NaSr2IO6 (space group R-3, no. 148) was studied in r²SCAN+rVV10, where its magnetic moment equals 0.0 μB/atom. Within DFT-r2SCAN, NdScNiAs2 (space group P63mc, no. 186) is found to have an E_f of -1.4 eV per atom. SrTl2Bi (space group P4mm, no. 99) was studied in DFT-r2SCAN, where its ρ equals 8.91 g/cm^3, its energy of cohesion equals 2.56 eV per atom and its density of states at the Fermi energy equals 0.241 per eV per atom. MgNiF6 (space group R-3) was studied in r²SCAN+U, where its smallest principal value of the lattice thermal conductivity tensor at 300 K calculated with the r²SCAN functional equals 9.39 W m⁻¹ K⁻¹, its lattice thermal conductivity anisotropy κ_max/κ_min at 300 K (r2SCAN) equals 1.3, its mean fractional phonon linewidth at T = 300 K from r²SCAN Boltzmann transport calculations equals 1.8 %, its κL along the highest-κ direction at 300 K (r2SCAN, BTE) equals 12.67 W m⁻¹ K⁻¹, its phonon MFP at 50% of cumulative κL at 300 K from the Boltzmann transport equation with r2SCAN equals 37.2 nm and its isotopically pure average lattice thermal conductivity at 300 K (r2SCAN, BTE) equals 10.55 W m⁻¹ K⁻¹. NaCuTe (space group P4/nmm) was studied in DFT-r2SCAN, where its calculated band gap Eg equals 1.2 eV. Within DFT-r2SCAN, CsCl-type nickel monoaluminide is found to have a ρph(300 K) along the best-conducting direction (r2SCAN) of 5.48 μΩ·cm, a resistivity anisotropy ρ_max/ρ_min (r2SCAN) of 1, a phonon-limited resistivity at 77 K from the Ziman formula (r2SCAN) of 0.76 μΩ·cm, a temperature coefficient of the phonon-limited resistivity at 300 K in r2SCAN of 0.373 % per K, a Drude relaxation time at 300 K (r2SCAN) of 16.8 fs and a Drude plasma frequency calculated with r2SCAN of 7.30 eV. BaGe2Se5 (space group Fd-3m, no. 227) was studied in an independent-particle absorption spectrum (r²SCAN+rVV10, shifted to HSE06's gap), where its optical birefringence at 589 nm equals 0.000. stannite copper cadmium germanium sulfide was studied in DFT-r2SCAN, where its magnetic moment equals 0.0 μB/atom.